Simulation summary

compound & system & theory & remark & result \\
\hline
atomic H adsorbed on bare wurtzite ZnO(10-10) & coverage of 0.75 nm⁻² & r²SCAN+rVV10 & a self-trapped state could be lower; the gap nearly closes, so it's sensitive to the cell and method & non-local van der Waals contribution to the adsorption energy -0.06 eV; zero-point energy change upon adsorption (ΔZPE) 0.31 eV; top harmonic vibrational wavenumber of the adsorbate 3658 cm⁻¹ \\
atomic F adsorbed on diamond(100)-(2×1), with one H on each dimer atom & coverage 0.99 per nm², reacted: HF (with H from the surface, unbound) & r²SCAN+rVV10 & - & non-local van der Waals contribution to the adsorption energy -0.05 eV \\
RuO4 on an otherwise clean Ta(110) surface & coverage 0.81 per nm², reacted: split into RuO (on Ta) and 3 × O (on Ta), 3 Ru-O bonds opened & r²SCAN+rVV10 & - & non-local van der Waals contribution to the adsorption energy -0.54 eV \\